First-principles data

[r2SCAN+rVV10] clean CoSi₂(111) surface with Si–Co–Si trilayer termination, surface Si atom (bonded to 3 Co and 3 Si, and to Cl of the adsorbate; level with the adsorbate-free surface's top heavy atom) beside reacted SiHCl3 (split into Cl2Si (on Co and Si), H (on Si) and Cl (on Co and Si)), surface concentration Γ = 0.91 nm⁻² (remark: other products may be lower): minimum Si–Co bond length = 2.21 Å, max. Si-Co bond distance = 2.31 Å, min. Si-Si bond distance = 2.57 Å, length of the longest silicon–silicon bond = 2.60 Å, substrate–adsorbate bond distance d(Si–Cl) = 2.19 Å